Calculated properties

[DFT-PBEsol] cubic Ir1 Li1 Sn1 Ti1 (F-43m, cubic), keeping the LiHfIrSn lattice: hole mass (harmonic mean over directions) = 0.834 m_e, shear modulus (Hill average) = 58.24 GPa, Young's modulus (Hill average) = 149.1 GPa, elastic constant C11 = 164.8 GPa, elastic constant C12 = 87.13 GPa
[OFR2] orthorhombic K2 Pd1 S2 (Cmc21, orthorhombic) (remark: doubtful): hole mass (harmonic mean over directions) = 1.646 m_e
[LMBJ] Ag2HgSnSSe3 (Cm): hole mass (harmonic mean over directions) = 0.260 m_e
[GFN1-xTB (tight binding)] 21R-SiC, at 6 gigapascals: hole mass (harmonic mean over directions) = 0.897 m_e; vs experiment: SiC (α, hexagonal, P63mc) at ambient pressure: hole mass 1 m_e
[GLLB-SC] trigonal Sn1 Te6 Zn5 (P3m1, trigonal): hole mass (harmonic mean over directions) = 0.375 m_e
[rev-vdW-DF2] AgS2TaO7 (Cmcm), +0.8% biaxial strain in the (100) plane: hole mass (harmonic mean over directions) = 3.919 m_e, energy relative to the unstrained cell = 0.525 meV/atom, mean in-plane stress, positive in tension = 0.985 GPa
[DFT-r2SCAN] triclinic Cs2 Pb1 Se6 Sn1 (P1, triclinic), (001) in-plane biaxial strain of +1%: hole mass (harmonic mean over directions) = 1.898 m_e
[rVV10] C9H5N (P-1), at 3 GPa: hole mass (harmonic mean over directions) = 2.127 m_e
[DFT-PBEsol] monoclinic Mg2 O4 Sn1 (C2/m, monoclinic) (remark: doubtful): hole mass (harmonic mean over directions) = 2.880 m_e
[r2SCAN+D3(BJ)] Ga5Al3Se7S (P3m1), at 1.5 GPa: hole mass (harmonic mean over directions) = 0.483 m_e
[DFT-r2SCAN] orthorhombic Na1 O3 Ta1 (Cmcm, orthorhombic) (remark: doubtful): hole mass (harmonic mean over directions) = 1.764 m_e
[BEEF-vdW] tetragonal Al1 Lu1 Te4 Zn1 (I-4, tetragonal): hole mass (harmonic mean over directions) = 1.641 m_e
[rVV10] rhombohedral C1 O1 S1 (R3m, rhombohedral): hole mass (harmonic mean over directions) = 3.418 m_e
[DFT-r2SCAN] hexagonal Co1 Cu1 S2 (P63/mmc, hexagonal): hole mass (harmonic mean over directions) = 0.990 m_e
[rVV10] triclinic C10H10Cl2CdN6O2 (P-1, triclinic) (remark: doubtful): hole mass (harmonic mean over directions) = 2.745 m_e
[r2SCAN+D3(BJ)] C9H8ClNO3 (P-1), at 6 GPa (remark: doubtful: the cell isn't fully relaxed): hole mass (harmonic mean over directions) = 3.647 m_e
[DFT-PBEsol] Pb3Cd2Se5 (R-3m): hole mass (harmonic mean over directions) = 0.398 m_e
[mTASK] trigonal Ba1 Bi1 O6 P1 (P312, trigonal) (remark: doubtful): hole mass (harmonic mean over directions) = 5.349 m_e
[DFT-PBEsol] orthorhombic Ca2 Mn1 O3 (Immm, orthorhombic), uniaxial [010] strain of +3.6% (remark: doubtful): hole mass (harmonic mean over directions) = 5.249 m_e
[rVV10] monoclinic C18H10Cl2Sb2 (P21/c, monoclinic): hole mass (harmonic mean over directions) = 2.362 m_e
[DFT-PBEsol] monoclinic N2 O8 Sr1 Ti1 (C2/c, monoclinic), (100) in-plane biaxial strain of -3.6%: hole mass (harmonic mean over directions) = 1.470 m_e, energy relative to the unstrained cell = 17.25 meV/atom, mean in-plane stress, positive in tension = -6.337 GPa
[DFT (LDA)] Cu2ZnSiS2Se2 (Fmm2), at 4 GPa: hole mass (harmonic mean over directions) = 0.392 m_e
[DFT-r2SCAN] tetragonal Ca2 Hf1 O4 (I4/mmm, tetragonal): hole mass (harmonic mean over directions) = 1.441 m_e
[DFT-PBEsol] monoclinic Li8 O16 S1 Se3 (P2, monoclinic) (remark: doubtful): hole mass (harmonic mean over directions) = 6.206 m_e